| Crystal | Symmetry | Functional | Atomic volume [A^3/atom] |
|---|---|---|---|
| yttrium nickel copper silicide YNiCuSi$_{2}$ | I$\bar{4}$m2, #119 | LDA | 14 |
| zirconium nitride Zr$_{2}$N | P4$_{2}$/mnm, #136 | HSE06 | 16 |